At the r2SCAN+rVV10 level, tetragonal Ti₅Te₄ (titanium telluride) [I4/m] (without spin polarization) shows an incompressibility of 75 GPa. According to r2SCAN+rVV10, orthorhombic Pr-Pt-Zn compound Pr₂Pt₄Zn₃ [Cmce] has an incompressibility of 134 GPa. At the DFT (r2SCAN) level, monoclinic Au-Sn compound Au₉Sn [C2/m] shows an incompressibility of 136 GPa. According to r2SCAN+rVV10, orthorhombic BaCaHgTe₃ (barium calcium mercury telluride) [Cmcm] has an incompressibility of 31 GPa. According to DFT (r2SCAN), Sr4Os6O19 [I23] has an incompressibility of 135 GPa. At the DFT (r2SCAN) level, monoclinic HfPdGe (hafnium palladium germanide) [P2₁/m] shows an incompressibility of 169 GPa. According to DFT (PBEsol), orthorhombic Ta-Nb-W compound TaNb₂W₂ [Cmcm] has an incompressibility of 237 GPa. At the DFT (r2SCAN) level, cubic Ti-W-Tc compound TiWTc₂ [Fm3̄m] shows an incompressibility of 276 GPa. According to r2SCAN+rVV10, tetragonal Ta₂Se (tantalum selenide) [P4/nmm] has an incompressibility of 87 GPa. According to DFT (r2SCAN), rhombohedral Bi₆OsO₁₂ (bismuth osmium oxide) [R3̄] has an incompressibility of 75 GPa. At the r2SCAN+rVV10 level, hexagonal palladium monoselenide [P6₃/mmc] shows an incompressibility of 127 GPa. According to DFT (r2SCAN), tetragonal LaAg₂Si₂ (lanthanum silver silicide) [I4/mmm] has an incompressibility of 97 GPa.